| Compound | Case | Functional | Remark | Shortest bond from adsorbate Br to surface Zn [Å] | Shortest bond from adsorbate H to surface O [Å] |
|---|---|---|---|---|---|
| HBr adsorbate on a fluorinated wz-ZnO(0001) slab with 5.6 bridging F per nm² | coverage 0.92 per nm², reacted: split into Br (on Zn) and H (on O), 1 Br-H bond opened | r²SCAN+rVV10 | the slab has an unscreened polarization field | 2.49 | 0.97 |